TiAl2 (space group Cmmm), Sb substituting for Al (site 1 of 3), 1 in 24 / optPBE-vdW / density of states within about 0.4 eV of the Fermi energy 0.480 states/eV per atom
TiN, Pd(Ti), with 3.7% palladium / r2SCAN (remark: doubtful: the cells may differ in a second way, such as a distortion that only some of them made, so their differences needn't come from the stated change) / density of states within about 0.4 eV of the Fermi energy 0.375 states/eV per atom
Ti5Mo3Al4N4 (space group No. 156), Ga(Al) (site 3 of 4), with 8.33% gallium / PBEsol / density of states within about 0.4 eV of the Fermi energy 0.535 states/eV per atom
Ti5Ga2N3 (space group No. 166), Sn(Ti) (site 3 of 3), with 20% tin / HSE06 / density of states within about 0.4 eV of the Fermi energy 0.293 states/eV per atom
BaSi2 (space group No. 191) / rSCAN / density of states within about 0.4 eV of the Fermi energy 0.517 states/eV per atom
Ti5Te8 (space group No. 12), C(i)^0, 26-atom supercell / TASK / density of states within about 0.4 eV of the Fermi energy 0.602 states/eV per atom
SrPtGa6 (space group No. 123), H(i)^0, 32-atom supercell / HSE06 / density of states within about 0.4 eV of the Fermi energy 0.233 states/eV per atom
NbRuCoAg (space group No. 47), Fe(Co), 1/8 substitution / PBEsol / density of states within about 0.4 eV of the Fermi energy 0.711 states/eV per atom / spin polarization near the Fermi level -44.85 % / M_tot per cell 6.953 μB / highest spin moment of any atom 2.014 μB